Simulation summary

| compound | case | method | remark | E<sub>ads</sub> = E(surface + reactant) − E(surface) − E(reactant) [eV] | overall reaction energy (isolated reactants to isolated products) [eV] | ΔE (separated reactants → adsorbed products) [eV] | E<sub>des</sub> of the gaseous product [eV] |
|---|---|---|---|---|---|---|---|
| I-terminated Si(100)-(2×1) (one I per dimer atom) | etch step (*Si)2(*SiI)SiI + NH3(g) → (*Si)2(*SiI)Si(NH2) + HI(g) (NH3 replacing I), 1.18 nm² cell | HSE06-D3(BJ)//r²SCAN+rVV10 with a CCSD(T) cluster correction | not checked against measurements; includes the strain of a crowded layer | -0.13 | 0.38 | 0.13 | 0.25 |